Simulation summary

[HSE06 on r2SCAN geometries] SnO2 (P42/mnm) with V on 4.17% of the Sn sites (1.1×10²¹ cm⁻³), periodic array of neutral dopants, at the undoped r2SCAN lattice, no spin-orbit coupling (remark: not checked against measurements): conduction electron group velocity as a fraction of the undoped band's at the filling level for one electron per dopant atom, corrected for folding by the dopant superlattice = 0.90, unfolded CB spectral weight at E_F assuming 1 e⁻ per dopant = 87 %, V-derived fraction of the conduction band (CB) at the nominal Fermi level for one electron per impurity = 4.3 %, conduction-band character from the original atom on the dopant site before substitution, at the one-electron-per-dopant Fermi level = 2.3 %
[optB88-vdW//rev-vdW-DF2] the reaction Si3H8* → SiH3SiHSiH3* + H* on Si-terminated tetragonal WSi2(112) precovered with 14.5 F per nm², 1.24 nm² cell (remark: the same calculation in rev-vdW-DF2 missed its lab check on clean surfaces' barriers; the layer has a lower arrangement that the search missed; the surface itself rearranges; counts from the reactant's rearranged layer; the top may be too high, as its layer is in a higher form than the reactant's; may include a further rebuilding of the surface): apparent activation energy relative to the gas-phase reactant = 0.30 eV, E_TS(covered) − E_TS(clean), both relative to the gas phase = 0.54 eV
[binary-encounter-Bethe (BEB) theory on G0W0 levels//ωB97X-D3(BJ)] gaseous Ni(C2Me2)(CO)3, name: (2-butyne)tricarbonylnickel (remark: not checked against measurements): total electron ionization (EI) cross-section maximum = 23.0 Å², peak position of the electron-impact ionization cross section = 92 eV
[PBEsol ΔSCF on r2SCAN+rVV10 geometries] hydroxylated (0001) surface of α-Al2O3 with OH coverages of 5.1 nm⁻² (terminal) and 5.1 nm⁻² (bridging), C atom (bonded to H, N and C; one of 2 alike) of intact adsorbed pyridine, at a coverage of 0.73/nm² (remark: not checked against measurements; a bond of the surface opens): C 1s core-level shift relative to C bound to H, N and C in pyridine vapour = 0.63 eV
[PBEsol ΔSCF on r2SCAN geometries] CuAu-I ordered In0.5Ga0.5As in P-4m2, substitutional Be on the Ga site (Be_Ga), In and Ga in alternate (001) planes (the real alloy is mostly random), charge -1, atom: As with 1 Be at 2.32 Å, 1 Ga at 2.47 Å and 2 In at 2.61 Å, 2.3 Å from the defect (remark: such values missed their lab check; one k-point can split like atoms by about 0.3 eV): As 3d binding energy shift with respect to the pristine bulk = -0.37 eV
[r2SCAN+rVV10] initially bare Ru(10-10), after adsorbing 1.1 S per nm², 0.92 nm² cell (remark: r2SCAN+rVV10's magnetism here may be an artefact): broken backbonds per supercell = 0
[optB88-vdW//rev-vdW-DF2] AlCl3 adsorbed on Al/Ni-terminated NiAl(110) precovered with 3.0 Me-amd per nm², 1.64 nm² cell, Me-amd: N,N'-dimethylacetamidinate (remark: the same calculation in rev-vdW-DF2 missed its lab check on clean surfaces): chemisorption or physisorption energy (negative if bound) = -0.91 eV
[DD-PBE0 on HSE06 geometries] m-HfO2, complex of substitutional Ta on the Hf site and substitutional C on the O site (Ta_Hf–C_O), charge -2, spin 1/2, on the O site with 4 Hf at a mean 2.20 Å, about C1 symmetry, nucleus: Ta with 1 C at 2.03 Å and 6 O at 2.08 to 2.28 Å, part of the defect and with the most spin (remark: transition-metal guests' couplings missed their lab check; much of the isotropic part may be the PAW potential's error; the PAW potential made test molecules' isotropic parts too large; the orbital term is left out, and may be large; the isotropic part lacks core polarization): Fermi contact term of the ¹⁸¹Ta hyperfine coupling = -494 MHz
[PBE0-D3(BJ)/SMD//B3LYP-D4] aq. H2O2 oxidation of In(OH)2(H2O)-PH2 (In-P bond, InP cluster model), 4 further explicit waters, etchant at 1 mol/L, a second alternative to the lowest path found, multistep oxidation (remark: this method missed its lab check; the metal has fewer neighbors than in many solids, so may react far more easily than its film; the metal may hold too few waters; ωB97M-V's barriers on metals are below measured ones): free energy of activation ΔG_act (25 °C, max. rise from reactants or any prior minimum) = 121.6 kJ mol⁻¹
[RPBE on rescaled r2SCAN geometries] MoSi2 in I4/mmm, H in an interstitial position (H_i), P_H2 = 1 bar, solid solution only, compounds not considered (remark: not checked against measurements): log₁₀ c_eq (dissolved H atoms per host atom, T = 100 °C) = -21.2, log₁₀ c_eq (dissolved H atoms per host atom, T = 400 °C) = -13.3, log₁₀ c_eq (dissolved H atoms per host atom, T = 800 °C) = -9.6
[rev-vdW-DF2 on r2SCAN+rVV10 geometries] SnO2 in the amorphous state, reaction Sn-O + H2O → Sn-OH + H-O of one molecule with one Sn-O bond, for one 2.05 Å Sn–O bond chosen for its low-energy transition state, attacked Sn coordinated by 5 O, leaving O by 3 Sn, Sn–O–Sn angles 106° and 126° to that bond (remark: the same calculation in r2SCAN+rVV10 missed its lab check on reaction energies; a learned potential made the glass; other bonds change too; the search is unsure in glasses with a metal; the attacked bond doesn't fully break): reaction energy relative to the gas-phase molecule and the pristine glass (negative = exothermic) = -0.50 eV
[harmonic transition-state theory on rev-vdW-DF2] H loss from SiH4* to give SiH3* and H* on the Si-terminated (111) facet of NiSi2 already carrying 15.6 Ni adatoms per nm², surface cell area 1.15 nm² (remark: this method missed its lab check on clean surfaces' barriers): log10 of the rate constant of the forward reaction in s⁻¹ at 200 °C = 11.5, log10 of the rate constant of the forward reaction in s⁻¹ at 300 °C = 11.7, log10 of the rate constant of the forward reaction in s⁻¹ at 400 °C = 11.8, log10(k_rev/s⁻¹) at 300 °C, per site at unit coverages = 11.1, common logarithm of the reaction probability per molecule striking the surface from the gas at 300 °C = 0.0
[HSE06] AsGa, Ru in an interstitial position (Ru_i), net spin moment: 1 μB for charge +1, 2 μB for charge 0 (remark: such values missed their lab check): relaxation energy in charge state +1, from the equilibrium geometry of charge state 0 = 0.18 eV, S (q = +1, from the q = 0 geometry) = 14, effective vibrational quantum ħΩ at charge +1 along the generalized coordinate Q between charge states +1 and 0 = 12 meV, relaxation energy in charge state 0, from the equilibrium geometry of charge state +1 = 0.17 eV, S (q = 0, from the q = +1 geometry) = 13, effective vibrational quantum ħΩ at charge 0 along the generalized coordinate Q between charge states +1 and 0 = 12 meV
[B3LYP-D4/C-PCM] first transition state for W-O bond cleavage by F⁻ in the WO3 cluster model WO2(OH)-OWO2OH in water, no further explicit waters, etchant at 1 mol/L, a path on which the metal first binds the new group; at this point: W-F forms and H transfer: W–O distance to the leaving group = 1.910 Å, unsigned wavenumber of the imaginary mode = 261 cm⁻¹, length of the partially formed W-F bond = 2.453 Å, attack angle relative to the bond to the leaving group = 80 degrees
[harmonic transition-state theory on RPBE//rev-vdW-DF2] SiHCH3* → SiCH3* + H* on Si/Ti-terminated Ti5Si3(0001) (remark: the program warned about an electronic state; the barrier may be too low, as DFT didn't follow the whole path): log10 of the rate constant of the forward reaction in s⁻¹ at 200 °C = 12.4, log10 of the rate constant of the forward reaction in s⁻¹ at 300 °C = 12.7, log10 of the rate constant of the forward reaction in s⁻¹ at 400 °C = 13.0, log10(k_rev/s⁻¹) at 300 °C, per site at unit coverages = 5.9
[rev-vdW-DF2//r2SCAN+rVV10] α-AlF3 (11-20), reaction Al(C2H5)2* + F* → Al vacancy + AlF(C2H5)2(g) at a top Al atom (originally bonded to 5 F), 1.39 nm² surface cell (remark: not checked against measurements; a state may be metastable): energy to desorb the etch product = 2.29 eV
[r2SCAN ΔSCF on r2SCAN+rVV10 geometries] hydroxylated (010) face of beta-Ga2O3 bearing 5.8 terminal and 5.8 bridging OH groups per square nanometer, surface Ga atom (bonded to 5 O, and to O of the adsorbate; 1.7 Å below the adsorbate-free surface's top heavy atom) beside the adsorbed product of the step O-H* + AlMe2(OiPr) → O-AlMe(OiPr)* + CH4, at a coverage of 0.73/nm² (remark: its lab check passed, but had no case like this; the product may have lower forms): XPS chemical shift of Ga 2p3/2 from the substrate component = 0.04 eV, initial-state Ga 2p3/2 chemical shift referenced to the substrate signal = -0.13 eV, final-state term of ΔE_B(Ga 2p3/2) relative to the substrate peak = 0.17 eV
[RPBE//rev-vdW-DF2] the reaction Si3H8* → SiH3SiHSiH3* + H* on Ru/Si-terminated CsCl-type RuSi(110) precovered with 12.3 O per nm², 0.97 nm² cell (remark: the surface itself rearranges; the layer rearranges into a lower form than its reference; an adsorbed state may be short-lived; it may split as it lands; the layer has a lower arrangement that the search missed; the barrier may be too high, as the path starts above the reactants' lowest state; counts from the reactant's rearranged layer; the top may be too high, as its layer is in a higher form than the reactant's; the search may have missed a lower arrangement of the layer; may include a further rebuilding of the surface; a lower path, on which other bonds change too, may exist; the reactant is unbound in this method, so this means little): activation energy (E_a) relative to the adsorbed reactant state = 0.89 eV
[LDA] cubic zinc-blende Al0.67Sc0.33N with 8.33% of the cations substituted by Ca and 8.33% by Hf, zero stress, one Al24Sc16Hf4Ca4N48 special quasirandom structure (SQS) (remark: not checked against measurements): relative energy (wurtzite phase = 0) = 143.1 meV per formula unit
[ωB97X-D3(BJ)] gaseous Mo(N(CH3)2)Br3: permanent dipole moment = 5.34 D
[PBEsol] polar orthorhombic (Pca21) ZrO2 with Nd on 6.25% of the cation sites and compensating vacancies on 1.56% of the O sites, (111) film at +2% biaxial strain, one quasi-random Zr30Nd2O63 cell, single domain, axis 1 the long one and 3 along the polarization as counted from fluorite (remark: not checked against measurements): elastic modulus C11 = 268 GPa, elastic modulus C22 = 333 GPa, elastic modulus C33 = 334 GPa, elastic modulus C23 = 104 GPa, elastic modulus C13 = 77 GPa, elastic modulus C12 = 96 GPa
[r2SCAN] W on Ga's site with added H near the interface of amorphous Al2O3 on β-Ga2O3(-201), 2.3 Å into the β-Ga2O3 from interface 1 (remark: one site in one model; the passivant doesn't stay bonded at the defect; its depth differs with its charge; not checked against measurements): E_b(H) at constant q = +3 (vs. free H atom, E_b > 0 means bound) = 2.81 eV, E_b(H) at constant q = +2 (vs. free H atom, E_b > 0 means bound) = 2.28 eV, E_b(H) at constant q = +1 (vs. free H atom, E_b > 0 means bound) = 1.11 eV, binding energy (positive if bound) relative to a free H atom (Fermi level at the VBM of β-Ga2O3) = 4.44 eV, binding energy (positive if bound) relative to a free H atom (Fermi level at mid-gap of β-Ga2O3) = 2.93 eV, binding energy (positive if bound) relative to a free H atom (Fermi level at the CBM of β-Ga2O3) = 1.60 eV
[ωB97X-D3(BJ)] formation of Ni(NH2)2(CO)3 from Ni(CO)3 and N2H4 by gas-phase oxidative addition: Hirshfeld partial charge on the Ni atom of the first reactant = -0.04 e, reacting N–N bond distance in reactant 2 = 1.42 Å, order of the reacting nitrogen-nitrogen bond in the second reactant from Mayer analysis = 1.08, Hirshfeld partial charge on N at the reaction site of the second reactant = -0.23 e
[PBEsol] cubic Y2O3 in Ia-3, Fe migration by the vacancy mechanism, path: the lowest for long-range travel, on Y's site, paired with a vacancy of Y, charge -3 (remark: a rival form or path lies close; not checked against measurements): volume of migration, defined as +∂E_m/∂p = -3.5 Å3